| Formula | Symmetry | Case | Theory | Remark | Result |
|---|---|---|---|---|---|
| PbSi2S | Cm | at 1.5 GPa | rev-vdW-DF2 | - | DOS within ~0.4 eV of EF 0.312 states/eV per atom |
| GeHf2C2Sn | P3m1 | - | PET-MAD-S 1.6 (machine-learned potential) | - | ΔHf 0.1 eV per atom |
| rock-salt lanthanum phosphide | - | - | PET-MAD-S 1.6 (machine-learned potential) | - | polycrystalline shear modulus in the Voigt-Reuss-Hill approximation 48.48 GPa; E_VRH 120.5 GPa; second-order elastic constant C11 182.8 GPa; second-order elastic constant C12 25.72 GPa; second-order elastic constant C44 34.74 GPa |
| CaZnTe2 | R-3m | - | DFT-PBEsol | doubtful: the gap is so narrow that the bands may be inverted | hole effective mass (harmonic mean over directions) 0.332 mₑ |